Calculated properties

hybrid DFT (HSE06) predicts that Mg2AsN3 (Cmc21, no. 36) has a volume of 12 Å³ per atom.
DFT (r2SCAN) predicts that Ni4NbTi5 (P4/m, no. 83) has a volume of 14 Å³ per atom.